DFT-PBEsol run on ZrTiGe in P4/nmm finished: E_f = -0.81 eV/atom